When a neutral missing Cl atom in rhombohedral CsClF$_2$ [R$\bar{3}$m, rhombohedral] (relative to the pure elements, supercell of 32 atoms) is calculated with HSE06 hybrid DFT (remark: doubtful: it includes the strain energy of another functional's geometry), the formation energy is 2.67 eV.
We ran PET-OMat-S (machine-learned potential) on neutral Ta on the Co site (site 2 of 2) in hexagonal TaCo$_6$Al [P$\bar{6}$m2, hexagonal] (relative to the pure elements, supercell of 24 atoms) and found that its formation energy is 0.37 eV.
We ran DFT (PBEsol) on a neutral Ga vacancy (site 2 of 4) in AgIn2Ga9 [P4/mmm] (24-atom cell, from the pure elements) and found that its formation energy is 0.14 eV.
We ran r2SCAN meta-GGA on neutral interstitial N in trigonal Ba$_3$CaIr$_2$O$_9$ [P$\bar{3}$m1, trigonal] (relative to the pure elements, supercell of 30 atoms) and found that its formation energy is 2.88 eV.
When a neutral missing Ga atom in cubic Sc$_3$Ga [Pm$\bar{3}$m, cubic] (supercell size: 32 atoms, chemical potential limit: Sc-rich) is calculated with DFT (PBEsol), the formation energy is 2.45 eV.
When a neutral missing Se atom (site 1 of 5) in triclinic Sb$_2$SnSe$_5$ [P1, triclinic] (relative to the pure elements, supercell of 32 atoms) is calculated with HSE06+D3(BJ) (remark: doubtful: it includes the strain energy of another functional's geometry), the formation energy is 1.47 eV.
When a neutral missing Se atom (site 5 of 8) in monoclinic Pb$_4$Cd$_3$SnSe$_8$ [Pm, monoclinic] (relative to the pure elements, supercell of 32 atoms) is calculated with HSE06 hybrid DFT, the formation energy is 1.93 eV.
When a neutral O interstitial in Ca2Ir4NiP3 [P-4m2] (30-atom cell, from the pure elements) is calculated with DFT (PBEsol), the formation energy is -0.84 eV.